DFT results

Compound & Space group & Case & Method & Remark & Result \\
\hline
gaseous Pd(PF3) & - & name: (trifluorophosphine)palladium & ωB97X-D3(BJ) & - & E$_{ZPE}$ 0.277 eV; harmonic frequency of the softest vibrational mode 156 cm-1; highest ν$_{harm}$ 898 cm-1 \\
O$_{2}$ adsorbed on the Al/Co-terminated CoAl(110) surface & - & - & optB88-vdW//rev-vdW-DF2 & the same calculation in rev-vdW-DF2 missed its lab check; some starts fell apart, so it may be short-lived & adsorption energy ΔE$_{ads}$ (exothermic negative) -2.33 eV; ΔE$_{form}$ (ref. H$_{2}$O(g) and H$_{2}$(g)) 2.44 eV \\
methylated amorphous SiO$_{2}$ with 2.8 Si-CH$_{3}$/nm² and 1.4 OH/nm² (model of SiOCH) & - & reaction O-H* + Ru(EtCp)(dmpd) → O-Ru(EtCp)* + Hdmpd (Ru(EtCp)(dmpd) = (2,4-dimethylpentadienyl)(ethylcyclopentadienyl)ruthenium) at a full inhibitor layer of acetic acid (bound by AcOH + OH* → C2H3O2* + H2O; 0.7 per nm²), 1.45 nm² slab cell, gas phase at 10 Pa & transition-state theory on HSE06-D3(BJ)//r2SCAN+rVV10 & not checked against measurements; one patch of a glass that a learned potential made; the slab may have a lower form; with estimated vibrations & E$_{a}$ for desorption of the gaseous product (Arrhenius, 250 °C) 1.18 eV; log10 k$_{des}$ (k$_{des}$ in s⁻¹) for the gaseous product at 250 °C 8.4 \\
gas-phase reaction GeH2(C2H4) → GeH2 + C2H4 & - & - & r2SCAN-D4//PBE0-D3(BJ) & not checked against measurements & bond dissociation energy at 298 K (as an enthalpy) 103.4 kJ/mol \\
t-Hf$_{0.5}$Zr$_{0.5}$O$_{2}$ (110) slab in vacuum (P42/nmc, 8 cation layers) & - & Miller indices referred to a 3.6 × 3.6 × 5.2 Å cell, alternating Hf and Zr planes, clean surface & LDA on r2SCAN+rVV10 geometries & not checked against measurements & bulk energy of the parent phase with respect to monoclinic P21/c bulk 84.7 meV per cation \\
interstitial H in amorphous Ga2O3 & - & charge +1, as a hydroxyl whose O is bonded to Ga at 2.01 Å, Ga at 2.07 Å, with the next O 2.2 Å from H & DFT-r2SCAN & a learned potential made the glass; this method's wavenumbers just missed their lab check & harmonic wavenumber of the O–H stretching mode 3615 cm-1; d_O-H 0.974 Å; Bader charge on H 0.61 e \\
reaction Ni(iPr-amd)2* → Ni(CH3CH(CH2)NC(CH3)NCH(CH3)CH3)(iPr-amd)* + H* on Al/Ni-terminated NiAl(110) precovered with 12.2 Al per nm² & - & 1.64 nm² cell, iPr-amd: N,N'-diisopropylacetamidinate & rev-vdW-DF2 & this method missed its lab check on clean surfaces' barriers; the surface itself rearranges; the clean surface was searched harder than the layer; it binds differently on the clean surface & change in transition-state energy from the clean surface, with both energies relative to the gas -1.12 eV \\
antipolar Pbca-HfO$_{2}$ with 6.25% of the host cations replaced by cerium & - & in-plane lattice fixed to the polar phase's (001) plane at -1% biaxial strain, most stable orientation of this phase, one Hf$_{30}$Ce$_{2}$O$_{64}$ special quasirandom structure & DFT-r2SCAN & not checked against measurements & film energy relative to the polar orthorhombic phase (Pca2_1) film -17.0 meV per formula unit \\
gas-phase reaction [ZnCl(SMe)]2 → 2 ZnCl(SMe) & - & - & CCSD(T)//PBE0-D3(BJ) & not checked against measurements & enthalpy change of dissociation at 298 K 133.1 kJ/mol \\
the gas-phase dissociation C5Me5⁻ → C10H14⁻ (SMILES C=C1C(C)=C(C)C(C)=C1C) + H & - & parent molecule: pentamethylcyclopentadienyl radical & ωB97M-V//ωB97X-D3(BJ) & not checked against measurements & E$_{diss}$ at 0 K 3.30 eV \\
H loss from SiH$_{2}$I$_{2}$* to give SiHI$_{2}$* and H* on the Si-terminated (112) facet of tetragonal-phase MoSi$_{2}$ already carrying 12.1 O adatoms per nm² & - & slab area 1.24 × 10⁻¹⁴ cm² per cell & r2SCAN+rVV10//rev-vdW-DF2 & not checked against measurements; the surface itself rearranges; the layer has a lower arrangement that the search missed; may include a further rebuilding of the surface & reaction energy at infinite separation of the adsorbed species -0.61 eV \\
tetragonal P42/nmc ZrO$_{2}$ & - & film constrained in plane to the (001) net of the polar phase, biaxially strained by 0%, in its own energetically favored orientation & DFT-PBEsol & the same calculation in r2SCAN+rVV10 missed its lab check & film energy relative to the polar orthorhombic phase (Pca2_1) film 32.9 meV per formula unit \\
Si–O bond cleavage in Si(OH)$_{3}$-OSiH$_{3}$ (SiO$_{2}$ cluster model) by acetic acid in aqueous solution & - & microsolvated by 3 extra waters, 1 mol/L etchant, associative route & PBE0-D3(BJ)/SMD//B3LYP-D4 & this method missed its lab check & ΔG‡ at 25 °C (maximum rise in G from the reactants or any prior minimum) 79.9 kJ/mol; log10 of the pseudo-first-order Eyring rate constant per bond in s⁻¹ at 25 °C and 1 mol/L etchant -1.2 \\
amorphous In-Ga-Zn oxide (In:Ga:Zn = 2:1:1) & - & O atom (bonded to 1 In, 1 Ga and 2 Zn; 2.80 Å from the defect) at an O vacancy holding one H (charge -1; as H on metal; the missing O was bonded to 2 In and 1 Ga; nearest metals In at 1.9 Å, Ga at 2.1 Å, In at 2.3 Å, Zn at 2.7 Å and Zn at 3.2 Å) & LAK on r2SCAN geometries & such values missed their lab check; a learned potential made the glass; it may ionize in a larger cell; metals trap two of the electrons, and in HSE06 such forms are almost never as stable as charge +1; the sign means little, as η is near 1 & ¹⁷O quadrupole coupling constant (C_Q) -0.99 MHz \\
GaAu$_{2}$Mg & P6$_{3}$/mmc & - & RPBE + Boltzmann transport & the same calculation in r2SCAN missed its lab check & phonon-limited electrical resistivity along a at 373 K 11.0 uOhm cm; electrical resistivity due to phonon scattering at 373 K, current along c 37.6 uOhm cm; orientationally averaged phonon-limited resistivity at 373 K 14.3 uOhm cm \\
an isolated pair of neutral Zn and Ge atoms & - & lowest electronic state found, positive if the Ge end is positive & scalar-relativistic r2SCAN & - & electric dipole moment at an internuclear distance of 0.25 Å 0.13 D; electric dipole moment at an internuclear distance of 0.3 Å 0.11 D; electric dipole moment at an internuclear distance of 0.35 Å 0.34 D; electric dipole moment at an internuclear distance of 0.4 Å 0.45 D; electric dipole moment at an internuclear distance of 0.45 Å 0.54 D; electric dipole moment at an internuclear distance of 0.5 Å 2.45 D \\
La-substituted rutile TiO$_{2}$ (8-f.u. supercell, 2 La_Ti, 1 oxygen vacancy) & - & energetically most favorable arrangement found, stress-free (P1), referred to the ideal rutile cell with a ≤ b & DFT (LDA) & the same calculation in r2SCAN+rVV10 missed its lab check; the rutile cell is probably only metastable; the rutile cell is partly reconstructed; undoped rutile TiO2 comes out much too soft & wavenumber of the soft transverse optical phonon polarised along a 180 cm-1; frequency of the soft mode polarized along b 227 cm-1; wavenumber of the soft transverse optical phonon polarised along c 355 cm-1; fraction of the a-axis ionic permittivity due to the soft mode 0.14; soft-mode dielectric strength normalised to the sum over all polar phonons (E ∥ b) 0.14; soft-mode fraction of the ionic dielectric tensor component ε$_{ion}$,cc 0.13 \\
reaction 1/2 [CoCl2]2(g) + 5/3 SiH3CH3(g) → CoSi(s) + 2/3 SiCl3CH3(g) + 5/2 H2(g) + CH3(g) & - & - & rev-vdW-DF2 & this method missed its lab check, putting depositions too far uphill & reaction energy (electronic) -1.65 eV; Gibbs free energy of reaction at 200 °C and 1 bar partial pressure of each gas -2.67 eV; Gibbs free energy of reaction at 300 °C and 1 bar partial pressure of each gas -2.84 eV; Gibbs free energy of reaction at 400 °C and 1 bar partial pressure of each gas -3.03 eV \\
the aqueous reaction Si(CH3)3(OSiH3) + H2O → Si(OH)(CH3)3 + SiH3(OH) & - & undissociated molecules at 1 mol/L in pure water, no explicit solvent & r2SCAN-D4/SMD//B3LYP-D4 & checked against only a few measurements & free-energy change ΔG from reactants to products at 25 °C 7.4 kJ/mol \\
two-atom system of uncharged Be and Cr in free space & - & most stable electronic state found, E = 0 for the dissociated atoms & scalar-relativistic r2SCAN & not checked against measurements & interaction potential at an internuclear distance of 1.3 Å 6.540 eV; interaction potential at an internuclear distance of 1.4 Å 4.584 eV; interaction potential at an internuclear distance of 1.5 Å 3.195 eV; interaction potential at an internuclear distance of 1.6 Å 2.198 eV; interaction potential at an internuclear distance of 1.8 Å 0.522 eV; interaction potential at an internuclear distance of 2 Å -0.422 eV \\
Si-terminated fluorite CoSi2(111) / 7 atomic planes of Ta-terminated rock-salt TaN(111) / Si-terminated fluorite CoSi2(111) junction & - & lowest layer named first, shared in-plane supercell holding 9:13:9 surface cells, peak strain 0.4%, angle between close-packed rows across the lower interface 14°, across the upper 14°, metal on both sides oriented alike & LAK + Landauer transport & the same calculation in r2SCAN missed its lab check on sharp joins of pure metals; an idealized interface; a lower structure may exist & area-specific resistance 6.42 fΩ m²; ⟨R⟩, average electron reflection probability 84.0 %; Landauer–Büttiker conductance per unit area 0.1308 ×10¹⁵ S/m² \\
gas-phase negative ion formation via e⁻ + BHFCl → BHCl⁻ + F & - & - & PBE0-D3(BJ)//ωB97X-D3(BJ) & not checked against measurements & thermochemical threshold at 0 K 6.53 eV \\
the gas-phase ion-pair formation e⁻ + TaCl3(NEtMe) → TaCl3⁻ + NEtMe⁺ (rearranged) + e⁻ & - & - & r2SCAN-D4//ωB97X-D3(BJ) & not checked against measurements; a ground state's spin is unsure & thermochemical threshold at 0 K 7.79 eV \\
ordered In$_{0.125}$Al$_{0.875}$N & Cm & interstitial chromium, alloy with ordered site occupancies & DFT-HSE06 & - & nearest-neighbour Cr–N distance, charge state +3 1.98 Å; nearest-neighbour Cr–N distance, charge state +2 2.06 Å; nearest-neighbour Cr–N distance, charge state +1 1.97 Å \\
(0001) surface of rhenium carrying 1.0 Cl per nm² on the terrace & - & etch step *ReCl3 + *Cl → ReCl4(g) (the Re is an adatom, and takes Cl from the terrace), periodic surface cell, 1.05 nm² in area & rev-vdW-DF2//r2SCAN+rVV10 & not checked against measurements; the open-shell product is less sure & energy change of reaction through to fully separated products 5.71 eV; ΔE$_{des}$ of the gaseous product 5.18 eV \\
Zr5Sn3S & P63/mcm & r2SCAN structure & LAK & - & specific Sharvin conductance, (0001) plane 0.326 ×10¹⁵ S/m²; specific Sharvin conductance, (10-10) plane 0.184 ×10¹⁵ S/m²; specific Sharvin conductance, (11-20) plane 0.189 ×10¹⁵ S/m²; specific Sharvin conductance, (10-11) plane 0.288 ×10¹⁵ S/m² \\
thermal ALD of Ir on Ir(111) using Ir(Me-amd)(CO)$_{2}$ and CH$_{3}$OH & - & doses: 10 Pa for 2 s then 100 Pa for 10 s, with 5 s purges, Me-amd: N,N'-dimethylacetamidinate & a mean-field microkinetic model on RPBE//rev-vdW-DF2 (worse than guessing on published processes) & this model missed its lab check; the model has no sink for the precursor's carbon, so any that stays limits growth; no growth of Ir, with solid C favoured; that may be false, as this functional puts deposition too far uphill; not yet steady & net per-cycle Ir growth at 100 °C 0.0081 atoms/nm² \\
F atom transfer from adsorbed SiH$_{3}$F to the Si-terminated Mo$_{3}$Si(110) surface, leaving SiH$_{3}$* & - & - & optB88-vdW//rev-vdW-DF2 & not checked against measurements & reaction energy at infinite separation of the adsorbed species 0.32 eV \\
AlTiN$_{2}$ & I4$_{1}$/amd & interstitial hydrogen diffusion & r2SCAN+rVV10 on rescaled r2SCAN geometries & not checked against measurements & migration energy for three-dimensional diffusion excluding zero-point energy 0.49 eV; ZPE-corrected 3D migration barrier (ZPE from r2SCAN) 0.40 eV \\
the gas-phase reaction PH2(NHtBu) → PH2 + NHtBu & - & - & PBE0-D3(BJ) & - & P-N bond distance to the departing ligand in the reactant complex 1.692 Å; sum of Wiberg-Mayer bond orders to the leaving ligand 0.99; inverse compliance constant of the breaking bond 377 N/m; net charge on the dissociating ligand in the undissociated reactant from Bader analysis -0.69 e; bond snapping energy (electronic, unrelaxed fragments) 319 kJ/mol \\
bare Mo(110) & - & reaction MoCl5 → MoCl4* + Cl* at a full inhibitor layer of pivalic acid (bound by tBuCOOH → C5H9O* + O* + ½ H2; 2.6 per nm²), less one molecule per cell,, 1.54 nm² cell & r2SCAN+rVV10 & not checked against measurements & final-state energy with products adsorbed, relative to reactants at infinite separation -5.83 eV \\
clean (111) surface of copper & - & Cr atom (in C5CrO5; bonded to 5 C, and to 2 Cu of the surface) of reacted Cr(CO)6 (split into C5CrO5 (on Cu) and CO (on Cu)), surface coverage 1.14 nm⁻² & r2SCAN+rVV10 & other products may be lower & shortest Cr–C bond 1.84 Å; d$_{max}$(Cr–C) 1.92 Å; length of the Cr-Cu bond to the substrate 2.57 Å; height above the topmost non-hydrogen atom of the adsorbate-free surface 2.2 Å \\